Simulation summary

formula, case, method, minimum tungsten–carbon separation r_min [angstrom], bond-stretching force constant k between W and its nearest C neighbor [eV/Å²], interatomic distance r(W–C) to the 2nd through 3rd closest C atoms [angstrom], W–C stretching force constant for the 2nd to 3rd nearest C atoms [eV/Å²], d(W–C) for the 4th nearest C atom [angstrom], W–C stretching force constant for the 4th nearest C atom [eV/Å²]
cubic diamond (carbon), "interstitial tungsten atom, electrically neutral", r2SCAN meta-GGA, 1.76, 49.4, 1.86, 38.6, 1.87, 37.5